{"compound": "clean monoclinic HfO2(001) surface", "system": "surface Hf atom (bonded to 4 O, and to F of the adsorbate; 0.6 Å below the adsorbate-free surface's top heavy atom) beside reacted MoF6 (split into F4Mo (on Hf and O) and 2 × F (on Hf)), adsorbed at an areal density of 0.95/nm²", "method": "PBEsol ΔSCF on r2SCAN+rVV10 geometries", "remark": "its lab check passed, but had no case like this; the surface is metastable, as it has a lower form; other products may be lower; less sure for a transition metal in a compound", "Hf 4f7/2 core-level shift with respect to the substrate line [eV]": 0.11}
{"compound": "α-cristobalite SiO2(101) with 4.9 single silanols per nm²", "system": "band of the Si-O stretch of OH bonded to Si (mixed with the bend of OH bonded to Si; motion of the slab's own bonds; the higher in wavenumber of 2 such; one mode per cell) at the reacting site before the step O-SiMe3* + SiH(NMe2)3 → O-SiH(NMe2)2* + SiMe3(NMe2) (earlier: SiMe3(NMe2) binds at O-H and loses NMe2 as HNMe2), 1.6 nm² cell", "method": "GGA-PBEsol", "remark": "not checked against measurements", "infrared intensity I⊥ (per cell, field perpendicular to the surface plane) [km/mol]": 0.0}
{"compound": "CdCl2 (top)/ZrSe2 (bottom) bilayer with antiparallel alignment and AbC AcB stacking", "system": "site letters run upward, cations lowercase and anions uppercase, layers constrained to equal in-plane lattice constants", "method": "rev-vdW-DF2", "remark": "not checked against measurements", "electrostatic potential offset between vacuum plateaus (top minus bottom) [mV]": 64.9, "ω_shear (rigid layers) [1/cm]": 15.8, "interlayer breathing mode of rigid layers [1/cm]": 31.5}
{"compound": "diamond-cubic Ge", "space_group": "Fd-3m", "system": "P on Ge's site next to Sb on Ge's site, net spin 0 μB at charge +2 and 1 μB at charge +1", "method": "HISS + one-dimensional multiphonon theory with HSE06 coupling", "remark": "one charge is never the lowest (negative U); the pair isn't bound at some charges; from an extrapolated curve; near or past the s-wave limit, so it only shows fast capture; such values missed their lab check badly, and real capture can be far faster", "direct multiphonon electron capture cross-section at room temperature, charge state +2 [cm²]": 1.1e-13}
{"compound": "ZnInGaO4", "space_group": "R3m", "system": "Ca on In's site", "method": "r²SCAN", "nearest-neighbour Ca–O distance, charge state +1 [Å]": 2.29, "off-center distance of the Ca dopant, charge state +1 [Å]": 0.07}
{"compound": "thermal ALD of Mo2N on Mo/N-terminated β-Mo2N(001) from MoI4, then N2H4", "system": "doses: 10 Pa for 2 s then 100 Pa for 10 s, with 5 s purges", "method": "a mean-field microkinetic model on rev-vdW-DF2 (worse than guessing on published processes)", "remark": "this model missed its lab check; the model lacks some of a nitride's states, so a lack of growth may be false; growth from the precursor alone may be false; saturation is unsure, as dense layers rebuild the surface; no growth of Mo2N; that may be false, as this functional puts deposition too far uphill", "net Mo atom uptake per ALD cycle at 100 °C [atoms/nm²]": 0.00, "net N atom uptake per ALD cycle at 100 °C [atoms/nm²]": 0.00, "net Mo atom uptake per ALD cycle at 200 °C [atoms/nm²]": 0.033, "net N atom uptake per ALD cycle at 200 °C [atoms/nm²]": 0.033}
{"compound": "Si28B6P4O75 glass (a borophosphosilicate with Si, B and P in the atomic proportions 14:3:2)", "system": "reaction Si-O + HBr → Si-Br + H-O of one molecule with one Si-O bond, one site selected for a low-lying product, d(Si–O) = 1.6 Å, ∠Si–O–B = 140°, attacked Si with 4 O neighbors, leaving O with 1 B and 1 Si", "method": "r2SCAN on r2SCAN+rVV10 geometries", "remark": "barely checked against measurements; the glass is a bond-switching model; probably about 0.2 eV too low, to judge by coupled cluster on molecules", "ETS (vs. free gas + empty glass) [eV]": 1.84, "energy barrier relative to the most stable pre-reaction complex at the bond [eV]": 1.82}
{"compound": "water-induced Si–F scission in Si(OH)3-F under aqueous conditions", "system": "2 additional explicit water molecules, pure water, associative mechanism", "method": "LC-ωPBE-D3(BJ)/SMD//B3LYP-D4", "remark": "this method missed its lab check", "Gibbs free energy of association of the separated reactants into the reactant complex at 25 °C [kJ/mol]": 12.7, "G_rel of the 1st TS (forming Si–O bond, 25 °C, zero at separated reactants) [kJ/mol]": 42.3, "Gibbs free energy at 25 °C of adduct intermediate Int1 referenced to the infinitely separated reactants [kJ/mol]": 38.4, "G(INT2, adduct) − G(separated reactants) at 25 °C [kJ/mol]": 63.9, "G(TS3) − G(separated reactants) at 25 °C for Si–F bond breaking with 2 H transfers [kJ/mol]": 78.7, "ΔG of the product complex vs. separated reactants (25 °C) [kJ/mol]": 36.2}
{"compound": "amorphous Ta3N5 network", "system": "reaction Ta-N + HCl → Ta-Cl + H-N of one molecule with one Ta-N bond, for one 2.12 Å Ta–N linkage taken as typical, its attacked Ta having 6 bonds to N and its outgoing N bridging 4 Ta at 88°, 99° and 171° to the linkage", "method": "PBE0-D3(BJ) on r2SCAN+rVV10 geometries", "remark": "a learned potential made the glass; the molecule splits at another bond first; the attacked bond doesn't fully break", "calculated Eg(Γ) of the product cell [eV]": 2.91}
{"compound": "Ni2Al3", "space_group": "P-3m1", "system": "free-standing 0.42 nm thick (10-10) film, 4 atomic layers, both faces Al-terminated", "method": "PBEsol on rescaled r2SCAN geometries", "DOS at EF [states/(eV atom)]": 0.294}
{"compound": "exchange reaction ReF6(g) + AlI3(g) → ReF5I(g) + AlFI2(g)", "method": "transition-state theory with Eckart tunneling on ωB97M-V//ωB97X-D3(BJ)", "remark": "not checked against measurements; overstated, as the saddle lies below the reactants; strong spin-orbit coupling is left out", "base-10 logarithm of the limiting high-pressure rate constant k∞ in cm³ molecule⁻¹ s⁻¹ at 100 °C": -16.1, "base-10 logarithm of the limiting high-pressure rate constant k∞ in cm³ molecule⁻¹ s⁻¹ at 200 °C": -16.0, "base-10 logarithm of the limiting high-pressure rate constant k∞ in cm³ molecule⁻¹ s⁻¹ at 300 °C": -15.9, "base-10 logarithm of the limiting high-pressure rate constant k∞ in cm³ molecule⁻¹ s⁻¹ at 400 °C": -15.8}
{"compound": "amorphous In-Ga oxide (In:Ga = 2:1)", "system": "O atom (bonded to 2 In and 1 Ga; 2.65 Å from the defect) at interstitial H (charge -1; as H on metal; nearest metals In at 2.0 Å, In at 2.0 Å, Ga at 3.0 Å, Ga at 3.2 Å and In at 3.5 Å)", "method": "LAK on r2SCAN geometries", "remark": "such values missed their lab check; a learned potential made the glass; usually not the lowest form at this charge; includes a lasting rearrangement of the glass", "¹⁷O quadrupolar coupling constant C_Q [MHz]": 5.10}
{"compound": "the reaction iPr-amd* → CH3CH(CH3)NCCH3* + CH3CH(CH3)N* on Al/Cu-terminated θ-CuAl2(101)", "system": "iPr-amd: N,N'-diisopropylacetamidinate", "method": "r2SCAN+rVV10//rev-vdW-DF2", "remark": "not checked against measurements", "reaction energy for separately adsorbed reactants and products [eV]": -0.49}
{"compound": "reaction Ru(dmpd)* → Ru* + dmpd* on Ru(10-15) precovered with 13.3 O per nm²", "system": "1.35 nm² cell, dmpd: 2,4-dimethylpentadienyl", "method": "optB88-vdW//rev-vdW-DF2", "remark": "this method puts whole depositions too far uphill; the layer rearranges into a higher form than its reference, and a lower one may exist; the search may have missed a lower arrangement of the layer", "reaction energy for separately adsorbed reactants and products [eV]": 0.98}
{"compound": "cation-deficient wurtzite Zn0.67Mg0.33O with 4.17% of cation sites vacant to compensate Si on 4.17% of cation sites", "system": "zero external stress, random alloy modelled by one Zn28Mg16Si2O48 SQS, no domain walls", "method": "GGA-PBEsol", "remark": "the same calculation in r2SCAN+rVV10 missed its lab check", "piezoelectric charge coefficient (d33) [pm/V]": 16.7, "piezoelectric charge coefficient (d31) [pm/V]": -7.0, "piezoelectric charge coefficient (d15) [pm/V]": -10.9, "effective d33,f of a film clamped by its substrate, along c [pm/V]": 9.00}
{"compound": "interstitial Zr impurity in hydrogenated silicon carbonitride dielectric (amorphous SiCN:H, [H] = 39 at.%)", "system": "in charge state +2, EF = (E_VBM + E_CBM)/2, averaged over the most favourable site per cell", "method": "HSE06 on r2SCAN geometries", "remark": "not checked against measurements; the glass is a bond-switching model", "E_sol (ref. free Zr atom) [eV]": -3.77}
{"compound": "H2O coadsorbed with EtCp on Rh(211) (EtCp preadsorbed at 1.7 nm⁻²)", "system": "slab area 1.78 × 10⁻¹⁴ cm² per cell", "method": "rev-vdW-DF2", "net atoms-in-molecules (AIM) charge of the adsorbate [e]": 0.00, "work function shift upon adsorption [eV]": 0.00, "highest harmonic vibrational frequency of the adsorbate [1/cm]": 3556}
{"compound": "amorphous In-Ga-Zn oxide (In:Ga:Zn = 2:1:3)", "system": "O atom (bonded to 2 In and 1 Ga; 3.12 Å from the defect) at an O vacancy with one H 2.6 Å away (charge -1; as H on metal; the missing O was bonded to 3 In and 1 Zn; the metals nearest to the vacant site are In at 1.8 Å, Zn at 2.3 Å, In at 2.3 Å, In at 2.6 Å and Zn at 2.8 Å)", "method": "r²SCAN", "remark": "such values missed their lab check; a learned potential made the glass; it may ionize in a larger cell; metals trap two of the electrons, and in HSE06 such forms are almost never as stable as charge +1", "¹⁷O quadrupolar coupling constant C_Q [MHz]": 4.88, "ηQ": 0.48}
{"compound": "homogeneous gas reaction in which Pt(CH2CHCH2)2 oxidatively adds SiH4 to afford PtH(CH2CHCH2)2(SiH3)", "method": "CCSD(T)//ωB97X-D3(BJ)", "remark": "the same calculation in ωB97M-V missed its lab check on activation energies; its basis overbinds saddles with such heavy atoms, so the barrier is probably too low", "ΔH‡ (298 K, singlet path, vs. separated reactants) [kJ/mol]": 33.1}
{"compound": "Si(100)-(2×1), with one Cl on each dimer atom", "system": "one impact of a neutral 75 eV Ar atom, incident along the normal, aimed at a point 0.1 Å from the highest Si atom, on a line that passes 0.75 Å from Cl 1.9 Å above the top and 0.10 Å from Si at the top, slab at 0 K, at the moment of the greatest force on the projectile", "method": "RPBE on r2SCAN geometries", "remark": "not checked against measurements; one trajectory, not a mean", "potential energy referenced to the undisturbed surface and a distant projectile [eV]": 26.22}
{"compound": "baddeleyite (zirconium(IV) oxide)", "system": "platinum on the zirconium site, charge +2, spin 1, about C1 symmetry, nucleus: Zr with 7 O at 2.06 to 2.26 Å, 4.33 Å from the atom with the most spin", "method": "r2SCAN on HSE06 geometries", "remark": "hardly checked against measurements for such a metal; a lower, rearranged state exists; the isotropic part lacks core polarization; in a test radical the isotropic part was over 25% off the all-electron value", "axial hyperfine parameter b of ⁹¹Zr (defined by A∥ = a + 2b) [MHz]": -1.07}
{"compound": "surface reaction cyclo[C(CH3)(NCH3)N(CH3)Si](ads) → SiN(C(CH3)(NCH3))(CH3)(ads) on Ni(111)", "method": "harmonic transition-state theory on rev-vdW-DF2", "remark": "this method missed its lab check on barriers; the saddle has no imaginary mode on a rigid slab", "lg(k_rev/s⁻¹) at 300 °C": 7.4}
{"compound": "zinc monoxide", "space_group": "P6_3mc", "system": "Zn vacancy at the threading mixed (a+c) dislocation, b = 1/3⟨11-23⟩, line direction [0001], slip plane (1-100), lowest-energy core found, one defect every 10.4 Å along the line", "method": "HSE06 on r2SCAN geometries", "remark": "not checked against measurements", "most stable charge state at the dislocation core with the Fermi level at mid-gap [e]": 0.00, "stable q (bulk site, EF − EV = Eg/2) [e]": -2, "core-site defect level (0/-2) above bulk Ev [eV]": 1.73, "charge transition level ε(0/-1) in the bulk, relative to the VBM [eV]": 0.66, "charge transition level ε(-1/-2) in the bulk, relative to the VBM [eV]": 0.91}
{"compound": "initially unpassivated InP(110) with fluorine adsorbed to an areal density of 16.3 atoms/nm²", "system": "periodic surface cell, 1.47 nm² in area", "method": "r2SCAN+rVV10", "remark": "a rebuilt layer, which a real surface needn't reach", "mean QTAIM (Bader) atomic charge in the starting surface, surface P subsequently bonded to 6 added F [e]": -0.82, "Q_Bader (mean, after modification) of surface P bonded to 6 added F [e]": 4.02}